Calculated properties

- amorphous SiO2 with an OH coverage of 4.1 nm⁻², etch step (*O)3Si(OH) + HF(g) + NH3(g) → (*O)3SiF + H2O(g) + NH3(g) (HF replacing OH, with NH3 as the proton's relay), Si site with initial Si–O bond lengths of 1.59, 1.61, 1.64 and 1.65 Å, cell area 1.45 nm²: r2SCAN+rVV10 (remark: one patch of a glass that a learned potential made; one site of one small amorphous model; the surface is metastable, as it has a lower form) ZPVE correction to the pre-reaction co-adsorption energy of both molecules 0.17 eV, zero-point vibrational energy correction to the overall reaction energy, separated reactants to separated products 0.00 eV